KTlI2 [#166], Cd_Tl, 1-in-7 replacement; MS-PBEl (remark: doubtful: it includes the strain energy of another functional's geometry); substitution energy E_sub: 1.5 eV
SrCa3Sn4O12 [#6]; HSE06; a: 5.561 angstrom; lattice constant b: 7.940 angstrom; c-axis lattice parameter: 5.691 angstrom
(10-10) VMoSi surface [#189], 11.5 Å slab; LDA; work function φ: 5.0 eV
(010) Mn5FeCo6 surface [#65], 6.0 Å slab; r²SCAN; work function φ: 4.4 eV
TlIO4 [I41/a], (100) surface, 8.8 Å film; PBEsol; electron affinity: 5.3 eV
Mg3RuPd2InGe2 [#38]; HSE06; shear sound speed (polycrystalline): 2.305 km s⁻¹; Debye temperature derived from elastic moduli: 300.8 K
BaSrB2F10 [#44]; PET-MAD-S 1.6 (machine-learned potential) (remark: doubtful: the cell and its end members may not have kept one structure); enthalpy of mixing ΔH_mix from the Amm2 end members BaBF5 and SrBF5: 1.763 meV/atom
LaRhNiSnSb [#67], In_Sb, 1-in-6 replacement; HSE06; N(E) within ~0.4 eV of EF: 0.421 states/eV per atom